[r2SCAN] baddeleyite-type HfO2, F dopant on an O site next to H in an interstitial position (F_O–H_i), most favourable atomic arrangement for each defect charge (remark: not checked against measurements): relaxation volume (charge -2, Fermi level at the valence band top) = 7.4 Å³, relaxation volume (charge -2, Fermi level at the conduction band bottom) = 5.6 Å³, slope of the formation energy with tensile biaxial strain in the (001) plane (charge -2, Fermi level at the valence band top) = -194 meV/%, slope of the formation energy with tensile strain under uniaxial stress along [100] (charge -2, Fermi level at the valence band top) = -138 meV/%